DFT results

C₇H₅LaO₇S (#2) was studied in r2SCAN+rVV10 shifted to the HSE06 gap, where its onset of direct absorption at 1 per μm equals 4.25 eV, its calculated onset above band gap equals 0.00 eV, its onset of direct absorption at 10 per μm equals 4.31 eV, its direct absorption at 589 nm equals 0.00 per μm and its efficiency of an ideal solar cell 0.5 μm thick by direct absorption equals 0.0 %. AgAuBr₂ (#12) was studied in r2SCAN+rVV10 shifted to the HSE06 gap, where its onset of direct absorption at 1 per μm equals 2.95 eV, its calculated onset above band gap equals 0.18 eV, its onset of direct absorption at 10 per μm equals 3.48 eV, its direct absorption at 589 nm equals 0.00 per μm and its efficiency of an ideal solar cell 0.5 μm thick by direct absorption equals 4.9 %.